DFT results

a-InGaZnO4 obtained at a quenching rate of 270 K ps⁻¹, In atom (bonded to 5 O; 3.04 Å from the defect) at an O vacancy (charge 0; the missing O was bonded to 2 In and 1 Ga; nearest metals Ga at 1.7 Å, In at 2.0 Å, In at 2.5 Å, Zn at 2.9 Å and In at 3.0 Å) by r²SCAN (remark: such values missed their lab check, which had only other elements; a learned potential made the glass; the sign means little, as η is near 1) -> ¹¹⁵In quadrupolar coupling constant C_Q -364 MHz, η (EFG) 1